We ran PET-OMat-S (machine-learned potential) on YLa₃N₄ (space group Pm-3m, cubic) (remark: doubtful: the cell and its end members may not have kept one structure) and found that its formation energy referenced to the Fm-3m phases of LaN and YN is 56.23 meV per atom.

When LaYN2 (space group P4/mmm) is calculated with DFT (PBEsol), the formation energy referenced to the Fm-3m phases of LaN and YN is 85.41 meV per atom.